{"formula": "gaseous IrF2(OH)", "case": "name: difluoro(hydroxo)iridium", "xc": "PBE0-D3(BJ)//ωB97X-D3(BJ)", "electronic energy of the singlet state with respect to the triplet state [eV]": 0.18}
{"formula": "gaseous VO(OH)2⁻", "case": "triplet, anion of: dihydroxooxovanadium", "xc": "B2GP-PLYP-D3(BJ)//ωB97X-D3(BJ)", "remark": "the singlet is spin-contaminated, so the true gap may differ much", "electronic energy of the singlet state with respect to the triplet state [eV]": 0.27}
{"formula": "gaseous ReS2⁺", "case": "triplet, cation of: rhenium disulfide", "xc": "B2GP-PLYP-D3(BJ)//ωB97X-D3(BJ)", "remark": "the singlet is spin-contaminated, so the true gap may differ much; a ground state's spin is unsure; spin-contaminated", "electronic energy of the singlet state with respect to the triplet state [eV]": -0.10}
{"formula": "gaseous RuF(CO)⁻", "case": "triplet, anion of: carbonylfluororuthenium", "xc": "r²SCAN-D4//ωB97X-D3(BJ)", "remark": "the singlet is spin-contaminated, so the true gap is probably about twice this", "electronic energy of the singlet state with respect to the triplet state [eV]": 0.36}
{"formula": "gaseous Mo(MeCp)⁺", "case": "triplet, cation of: (methylcyclopentadienyl)molybdenum", "xc": "r²SCAN-D4//ωB97X-D3(BJ)", "remark": "the singlet is spin-contaminated, so the true gap is probably about twice this", "electronic energy of the singlet state with respect to the triplet state [eV]": 0.34}
{"formula": "gaseous TiH2Cl⁺", "case": "triplet, rearranged, cation of: chlorodihydridotitanium", "xc": "r²SCAN-D4//ωB97X-D3(BJ)", "remark": "the singlet is spin-contaminated, so the true gap is probably about twice this", "electronic energy of the singlet state with respect to the triplet state [eV]": 0.42}
{"formula": "gaseous Ti(C5Me5)⁻", "case": "triplet, anion of: (pentamethylcyclopentadienyl)titanium", "xc": "ωB97M-V//ωB97X-D3(BJ)", "remark": "the singlet is spin-contaminated, so the true gap is probably about twice this; a ground state's spin is unsure", "electronic energy of the singlet state with respect to the triplet state [eV]": 0.37}
{"formula": "gaseous RhClBr⁺", "case": "triplet, cation of: bromochlororhodium", "xc": "ωB97M-V//ωB97X-D3(BJ)", "remark": "the singlet is spin-contaminated, so the true gap is probably about twice this; a ground state's spin is unsure", "electronic energy of the singlet state with respect to the triplet state [eV]": 0.19}